DFT results

formula  case  functional  remark  reaction energy for separately adsorbed reactants and products [eV]
the reaction Ru(PhEt)(chd)* → Ru(cyclo[C(CHCH3)CHCHCHCHCH])(chd)* + H* on Ru(10-11)  PhEt: ethylbenzene, chd: 1,3-cyclohexadiene  RPBE//rev-vdW-DF2  this method puts whole depositions too far uphill  -2.03
elementary step Mo(CO)6* + * → Mo(CO)5* + CO* on Mo(321)  -  optB88-vdW//rev-vdW-DF2  this method puts whole depositions too far uphill  -0.99